First-principles data

triclinic Cd2Zn4SeS5 (space group P1, triclinic), uniaxial [001] strain of +2%; GGA-PBEsol; lowest zone-centre optic mode frequency (negative when imaginary): 50.56 1/cm; one-third of the trace of the high-frequency dielectric tensor: 6.459; long-wavelength index of refraction (isotropic average): 2.542